Simulation summary

At the r2SCAN level, hexagonal GaPtMn shows a compression modulus of 150 GPa.
At the r2SCAN level, Ti₅CoN₆ (C2/m, #12) shows a Co 3d PDOS at E_F (states/eV/Co atom) of 0.54, a Ti 3d PDOS at E_F (states/eV/Ti atom) of 0.61 and a N 2p PDOS at E_F (states/eV/N atom) of 0.098.
According to r2SCAN, Sc3Ni2Ir (P4/mmm) has a nearest-neighbour bond length d(Sc–Ni) of 2.73 Å and a nearest-neighbour bond length d(Sc–Ir) of 2.77 Å.
At the r2SCAN level, Ga₆MnSm₂ (Fm3̄m, #225) shows an average volume of samarium atoms by Bader partitioning of 19.1 Å3, an average volume of manganese atoms by Bader partitioning of 13.9 Å3 and an average volume of gallium atoms by Bader partitioning of 19.8 Å3.